First-principles data

the gas-phase ion-pair formation e⁻ + Ni(CO)2(NCMe) → Ni(CO)2⁻ + MeCN⁺ + e⁻, NCMe: acetonitrile by r2SCAN-D4//ωB97X-D3(BJ) (remark: not checked against measurements; the double hybrid and the other functionals disagree) → thermochemical onset at 0 K 12.14 eV
the gas-phase dissociative electron attachment e⁻ + SeO2(OH) → SeO2 + OH⁻ by r2SCAN-D4//ωB97X-D3(BJ) (remark: not checked against measurements) → thermochemical onset at 0 K -0.40 eV
dissociative attachment (e + MnF → Mn + F⁻, gas phase) by B2GP-PLYP-D3(BJ)//ωB97X-D3(BJ) (remark: not checked against measurements) → thermochemical onset at 0 K 1.15 eV
the gas-phase dissociative electron attachment e⁻ + TeBr4 → TeBr3 + Br⁻ by CCSD(T)//ωB97X-D3(BJ) (remark: not checked against measurements) → thermochemical onset at 0 K -1.46 eV
gas-phase DEA channel GeCl2(py) + e⁻ → Cl⁻ + GeCl(py), py: pyridine by ωB97M-V//ωB97X-D3(BJ) (remark: not checked against measurements) → thermochemical onset at 0 K 0.52 eV
gas-phase ion-pair formation e⁻ + Zn(SMe) → Zn⁺ + SMe⁻ + e⁻ by r2SCAN-D4//ωB97X-D3(BJ) (remark: not checked against measurements) → thermochemical onset at 0 K 8.83 eV
gas-phase dissociative ionization e⁻ + TiCp(NH2)2 → TiCp(NH2)⁺ + NH2 + 2 e⁻ by PBE0-D3(BJ)//ωB97X-D3(BJ) (remark: not checked against measurements) → thermochemical onset at 0 K 9.75 eV
gas-phase dissociative electron attachment e⁻ + MoO2Et → MoO2⁻ + C2H5 by ωB97M-V//ωB97X-D3(BJ) (remark: not checked against measurements) → thermochemical onset at 0 K 1.01 eV
the gas-phase dissociative electron attachment e⁻ + PO2F → POF⁻ + O by PBE0-D3(BJ)//ωB97X-D3(BJ) (remark: not checked against measurements) → thermochemical onset at 0 K 3.79 eV
gas-phase ion-pair formation e⁻ + MnMe(CO) → Mn(CO)⁺ + CH3⁻ + e⁻ by CCSD(T)//ωB97X-D3(BJ) (remark: not checked against measurements; spin-contaminated; a structure keeps a stray imaginary mode) → thermochemical onset at 0 K 8.73 eV
gas-phase ion-pair dissociation e⁻ + MoOCl3 → MoOCl2⁺ + Cl⁻ + e⁻ by r2SCAN-D4//ωB97X-D3(BJ) (remark: not checked against measurements) → thermochemical onset at 0 K 8.97 eV
O⁺ fragment ion production via e⁻ + TaO2Br → TaOBr + O⁺ + 2e⁻ in the gas phase by PBE0-D3(BJ)//ωB97X-D3(BJ) (remark: not checked against measurements; a ground state's spin is unsure) → thermochemical onset at 0 K 20.61 eV
gas-phase dissociative ionization e⁻ + MoO2Cl2(py) → MoO2Cl(py) + Cl⁺ + 2 e⁻, py: pyridine by ωB97M-V//ωB97X-D3(BJ) (remark: not checked against measurements) → thermochemical onset at 0 K 16.15 eV
I atom elimination from MoCl4I upon gas-phase electron capture to leave the MoCl4⁻ anion by CCSD(T)//ωB97X-D3(BJ) (remark: not checked against measurements; a large triples correction) → thermochemical onset at 0 K -2.19 eV
gas-phase dissociative electron attachment e⁻ + AlEt3 → AlEt2⁻ + C2H5 by B2GP-PLYP-D3(BJ)//ωB97X-D3(BJ) (remark: not checked against measurements) → thermochemical onset at 0 K 2.30 eV
the gas-phase dissociative electron attachment e⁻ + ZnH(CF3) → Zn(CF3)⁻ + H by ωB97M-V//ωB97X-D3(BJ) (remark: not checked against measurements) → thermochemical onset at 0 K 1.59 eV